Simulation summary

Crystal; Space group; Case; Method; Phonon thermal conductivity [W/mK]; Phonon thermal conductivity of the isotopically pure crystal [W/mK]; Lattice contribution to the thermal conductivity with 100 nm grains [W/mK]; Thermal diffusivity α (lattice only) [mm²/s]; C_V/V [MJ/(m³ K)]; Heat-capacity-weighted anharmonic linewidth (% of frequency)
Ca4SnS5; I4; at 600 K; DFT (r2SCAN); 2.4; 2.4; 1.9; 1.4; 1.73; 4.9
CaMnGeO4; Pnma; at 600 K; r²SCAN+U; 2.8; 2.8; 2.2; 0.98; 2.86; 5.6